Computed values

orthorhombic C$_{4}$N$_{2}$S$_{2}$BrCl (space group Pnma)
functional: r²SCAN+rVV10
E_above_hull: 356 meV/atom
energy of cohesion: 4.65 eV atom⁻¹
ρ: 2.35 g/cc